Computed values

At the transition-state theory on optB88-vdW//r²SCAN+rVV10 level, the reaction O-H* + Hf(NMe2)4 → O-Hf(NMe2)3* + HNMe2 (Hf(NMe2)4 = tetrakis(dimethylamido)hafnium) at a full inhibitor layer of octylphosphonic acid (bound by OctPO3H2 + OH* → PC8H17O3* + H* + H2O; 5.0 per nm²) on amorphous HfO<sub>2</sub> surface with an OH density of 6.7 nm⁻² (1.19 nm² cell, gas at 10 Pa) (remark: not checked against measurements; from a constrained structure, not a true saddle; one patch of a glass that a learned potential made; the reference layer relaxed to a lower form; with estimated vibrations) shows a common logarithm of the forward reaction rate coefficient (per second, from the adsorbed state) at 250 °C of -147.2.
According to transition-state theory on HSE06-D3(BJ)//r²SCAN+rVV10, the reaction HfCl4 → HfCl3* + Cl* (opening one of the surface's Si-O bonds) on α-cristobalite SiO2(101) with 4.9 OCH3 per nm² (1.63 nm² cell, gas at 10 Pa) (remark: r2SCAN+rVV10 missed its lab check on sticking probabilities; a higher saddle may lie on the way; with estimated vibrations) has a common logarithm of the forward reaction rate coefficient (per second, from the adsorbed state) at 250 °C of -5.8.